DFT results

Calculations on the cadmium mercury magnesium selenide CdHgMg$_{3}$Se$_{5}$ in Cm with PBEsol yield a median energy of the optical transitions of 5.005 eV.
Calculations on HKS in Pmc2$_{1}$ with TASK yield a median energy of the optical transitions of 11.26 eV.
With PBEsol, we obtain for B$_{2}$Ba$_{2}$N$_{6}$Pb$_{3}$Sr in I4mm a median energy of the optical transitions of 3.448 eV.
With MS1, we obtain for Mg$_{2}$SeTe in P4/mmm a median energy of the optical transitions of 5.366 eV and an energy of mixing from MgSe and MgTe in the Fm-3m structure of 57.17 meV/atom.
With PBEsol, we obtain for Ag$_{3}$O$_{4}$P in R3c a median energy of the optical transitions of 6.660 eV.
With r²SCAN+rVV10, we obtain for MgAsSe3 in R-3 a median energy of the optical transitions of 4.882 eV.
With DD-r²SCANH, we obtain for HNaS in Pmc2$_{1}$ a median energy of the optical transitions of 10.61 eV.
Calculations on the iridium rhodium phosphide IrRh$_{3}$P$_{8}$ in P1 with GW (G₀W₀@r²SCAN) yield a median energy of the optical transitions of 4.282 eV.
Calculations on Cu$_{2}$SeSiTe$_{2}$ in Cmc2$_{1}$ with HSE06 yield a median energy of the optical transitions of 4.013 eV.
Calculations on Ag$_{3}$FS$_{3}$Te in R3m with HSE06 yield a median energy of the optical transitions of 6.590 eV.
Calculations on GeMgP$_{2}$ in Fdd2 with GW (G₀W₀@r²SCAN) yield a median energy of the optical transitions of 5.237 eV.
Calculations on HgSSe$_{4}$Zn$_{4}$ in F222 with HSE06 yield a median energy of the optical transitions of 6.272 eV.
Calculations on BeGe$_{2}$MgP$_{4}$ in C2 with mBJ yield a median energy of the optical transitions of 5.176 eV.
With SOGGA11, we obtain for substitutional germanium on the beryllium site (Ge$_{Be}$) in beryllium oxide BeO in P4$_{2}$/mnm (1 in every 16 substituted) a median energy of the optical transitions of 12.04 eV.
Calculations on the Zr-Fe-Sn compound ZrFe$_{2}$Sn in Fm$\bar{3}$m with B1WC yield a median energy of the optical transitions of 3.542 eV.
With PBEsol, we obtain for the barium strontium lead sulfide BaSrPbS$_{4}$ in P2$_{1}$/m a median energy of the optical transitions of 4.991 eV and a hole mass (harmonic mean over directions) of 0.448 m_e.
Calculations on pyrochlore Lu$_{2}$O$_{7}$Ti$_{2}$ with HSE06 yield a median energy of the optical transitions of 8.776 eV.
Calculations on I$_{4}$PSb$_{3}$Zn$_{4}$ in Cm with HSE06+D3(BJ) yield a median energy of the optical transitions of 4.827 eV.
With LDA, we obtain for CoSb2-type P$_{2}$Rh a median energy of the optical transitions of 3.319 eV.
Calculations on the magnesium silver tin selenide MgAg$_{2}$SnSe$_{4}$ in C2 with PBE0 yield a median energy of the optical transitions of 6.312 eV.
Calculations on Ge$_{2}$O$_{5}$Sr in P$\bar{1}$ with GW (G₀W₀@r²SCAN) yield a median energy of the optical transitions of 12.46 eV.
With HSE06, we obtain for corundum-type In2O3 in R-3c a median energy of the optical transitions of 9.463 eV.
Calculations on the iridium rhodium phosphide IrRhP$_{4}$ in Pc with PBEsol yield a median energy of the optical transitions of 3.658 eV and an energy of mixing from RhP2 and IrP2 in the P21/c structure of -0.637 meV/atom.
With M06-HF, we obtain for Ag$_{3}$FSSe$_{2}$Te in Cm a median energy of the optical transitions of 11.39 eV.
With TASK, we obtain for Cl$_{12}$CsI$_{2}$Rb in R$\bar{3}$m a median energy of the optical transitions of 5.449 eV.
With r²SCAN+D3(BJ), we obtain for Al$_{3}$As$_{2}$P in I$\bar{4}$m2 a median energy of the optical transitions of 5.039 eV.
Calculations on Ga₂SeSTe in Cc with HSE12 yield a median energy of the optical transitions of 6.326 eV.
Calculations on BiI$_{2}$LaO$_{2}$ in P4mm with evGW0@r²SCAN yield a median energy of the optical transitions of 6.988 eV.
With DSH, we obtain for the calcium magnesium sulfide Ca$_{2}$MgS$_{3}$ in Immm a median energy of the optical transitions of 8.432 eV.
With MS2, we obtain for Sr2SnPbH12 in R-3 a median energy of the optical transitions of 5.598 eV.
With evGW0@r²SCAN, we obtain for BiBrILaO$_{2}$ in Imm2 a median energy of the optical transitions of 7.612 eV.
With r²SCAN, we obtain for the iridium phosphide IrP$_{2}$ in P2$_{1}$/c a median energy of the optical transitions of 4.497 eV.